Q: What does HISS give for O_i near the amorphous SiO₂/amorphous InGaZnO₄ interface, model 2 (0.4 Å from interface 2 in a-SiO₂, bonded to 2 O for q = +2 and to 1 Si + 2 Zn for q = -2) (remark: one site in one model; includes a wider rearrangement of the stack; the same calculation in HSE06 missed its lab check)?
A: The 0/-1 trap level above the valence band edge of amorphous InGaZnO₄ is 1.94 eV.